Simulation summary

Formula & Space group & Method & Stiffness coefficient c$_{44}$ [GPa] & Stiffness coefficient c$_{55}$ [GPa] & Stiffness coefficient c$_{66}$ [GPa] \\
\hline
PrPd₂Ge & Pnma & r²SCAN & 25.6 & 48.3 & 37.2 \\